Calculated properties

PtPdSi2 (Pm) / SCAN (remark: doubtful: it includes the strain energy of another functional's geometry) / formation energy -0.71 eV per atom
rock-salt AgCl, rock-salt (B1) input geometry / DFT-PBEsol / formation energy -0.42 eV per atom; vs experimental value: formation enthalpy = -127 kJ/mol (cubic, 293 K)
TaSn2Se6 (P-3m1) / DFT (LDA) (remark: doubtful: it includes the strain energy of another functional's geometry) / formation energy -0.45 eV per atom
Cs2Ag2SiGeO6 (C2) / PBE+D3(BJ) (remark: doubtful: it includes the strain energy of another functional's geometry) / formation energy -1.49 eV per atom
Nb6Co16Si7 G phase / DFT-PBE / formation energy -0.55 eV per atom
GeSc2Se2Te2 (Imm2) / PET-MAD-S 1.6 (machine-learned potential) / formation energy -1.13 eV per atom
MoReTe4 (P-6m2) / DFT (r2SCAN) (remark: doubtful: it includes the strain energy of another functional's geometry) / formation energy -0.05 eV per atom
GaIn2As3 (Cmcm) / vdW-DF-C09 (remark: doubtful: it includes the strain energy of another functional's geometry) / formation energy 0.04 eV per atom